Computed values

crystal  space group  method  E_f [eV/atom]
HfTi3C3N  R3m, #160  DFT-r2SCAN  -1.24